Simulation summary

With detailed balance with unit sticking on optB88-vdW//rev-vdW-DF2, we obtain for CpH adsorbed on Si-terminated Mo3Si(110) (remark: the same calculation in rev-vdW-DF2 missed its lab check on binding energies) a log10 k<sub>des</sub> (s⁻¹) at 200 °C of 5.7, a log10 k<sub>des</sub> (s⁻¹) at 300 °C of 7.9 and a log10 k<sub>des</sub> (s⁻¹) at 400 °C of 9.5.
With PBEsol, we obtain for a gallium-for-aluminum substitution in L12 Al<sub>3</sub>Sc (remark: not checked against measurements) a relaxation volume ΔV<sub>rel</sub> of -1.0 Å^3, a min. slope of formation energy vs. (001) in-plane biaxial tensile strain across orientational variants of the defect of 8 meV/%, a max. slope of formation energy vs. (001) in-plane biaxial tensile strain across orientational variants of the defect of 11 meV/%, a strain derivative of the defect formation energy for uniaxial stress along [100] (tensile strain positive), minimum over defect orientations of 2 meV/% and a strain derivative of the defect formation energy for uniaxial stress along [100] (tensile strain positive), maximum over defect orientations of 4 meV/%.
With r2SCAN, we obtain for a Ga atom (bonded to 4 O; 3.98 Å from the defect) at interstitial H (charge -1; as H on metal; nearest metals Ga at 1.6 Å, In at 1.9 Å, Ga at 2.7 Å, In at 2.9 Å and Ga at 3.0 Å) in a-InGaO (In:Ga = 1:1) (remark: not checked against measurements; a learned potential made the glass; usually not the lowest form at this charge; without the cell's charged background, about 0.2 eV higher per unit of positive charge; with the core hole its sign may differ) an initial-state ΔBE(Ga 1s) vs. the Ga mean in the defect-free film of -0.01 eV and an initial-state chemical shift of the Ga 1s XPS binding energy from the same atom's defect-free value of -0.08 eV.
With ωB97M-V/SMD//B3LYP-D4, we obtain for the second intermediate in the aqueous cleavage of the Si-Si bond of Si(SiH3)2F-SiH3 (a cluster model of silicon) by F⁻ (3 further explicit waters, etchant at 1 mol/L, associative path; at this point: with the bond broken and a new group on the center) a Wiberg bond order between the central Si and the leaving Si of 0.14, a charge of the central Si in Knizia's intrinsic atomic orbital scheme of 1.10 e and an IAO partial charge of the leaving silicon atom of -0.25 e.
With r2SCAN+rVV10, we obtain for a single Ru adatom on the Mo(110) surface alloy with 25 at.% Ni in the outermost layer (remark: this method missed its lab check on metal adatoms; the program warned about an electronic state; the added element's arrangement is assumed) an adsorption energy relative to the free atom (negative = bound) of -6.164 eV.
With r2SCAN, we obtain for N on O's site next to interstitial H in monoclinic HfO2 (P21/c) (on the O site with 3 Hf neighbours at a mean 2.08 Å, net spin 1 μB at charge +3 and 0 μB at charge +2, in a metastable form at charge +2) (remark: one charge is never the lowest (negative U); it has rearranged away from the named sites; the pair isn't bound at some charges; from an extrapolated curve; such barriers missed their lab check, and real ones can be far lower) a ΔE<sub>b</sub> for e⁻ capture (Marcus), initial charge state +3 of 0.72 eV.
With r2SCAN+rVV10, we obtain for the reaction Cl* + H* → HCl(g) (recombinative desorption) at neighbouring atoms of two dimers in one row (Si-Cl and Si-H) on otherwise clean Si<sub>0.25</sub>Ge<sub>0.75</sub>(001)-2x1 (2.51 nm² cell) (remark: one random arrangement of the alloy; the saddle may be that of another motion) a zero-point vibrational energy correction to the barrier height of -0.05 eV.
Calculations on a Ga atom (bonded to 4 O; 3.66 Å from the defect) at interstitial H (charge -1; as a hydroxyl; nearest metals In at 2.6 Å, Ga at 2.6 Å, Ga at 3.1 Å, In at 3.3 Å and Ga at 3.4 Å) in low-density a-InGaZnO<sub>4</sub> (ρ = 5.53 g/cm³) with r2SCAN (remark: such values missed their lab check; a learned potential made the glass; metals trap two of the electrons, and in HSE06 such forms are almost never as stable as charge +1) yield a ⁷¹Ga C_Q of -12.3 MHz and an electric field gradient asymmetry parameter of 0.30.